First-principles data

- Ta4WC2N3 [Cm], neutral C-on-N antisite (site 1 of 3), 30-atom cell: r2SCAN+SOC electronic density of states near the Fermi level (within about 0.4 eV) 0.361 states/eV per atom
- hexagonal AsC₆P₂Se₃Zr₁₂ [No. 189]: r2SCAN V/N 16.3 Å³/atom
- trigonal IrSb₂Zr₆ [No. 157], neutral antimony monovacancy (V_Sb), 27 atoms per supercell: r2SCAN electronic density of states near the Fermi level (within about 0.4 eV) 0.877 states/eV per atom
- rhombohedral BaBiO₃, tin on the bismuth site (Sn_Bi) (site 1 of 2), 1 in every 6 substituted: rev-vdW-DF2 (remark: doubtful: it includes the strain energy of another functional's geometry) energy of substitution -1.19 eV